Computed values

Calculations on a Be–P defect pair (Be_Si–P_Si) in 4H-silicon carbide (4H polytype, charge -1, on the Si site with 4 C at 1.88 to 1.89 Å and the Si site with 4 C at 1.89 to 1.90 Å, atom: Be with 4 C at 1.87 to 1.97 Å, part of the defect) with r²SCAN yield a ground-state Bader charge of Be of 1.64 e. With r²SCAN, we obtain for Be on Al's site next to Sc on Al's site in wurtzite AlN (P63mc) (charge -1, atom: Be with 4 N at 1.78 to 1.92 Å, part of the defect) a ground-state Bader charge of Be of 1.70 e.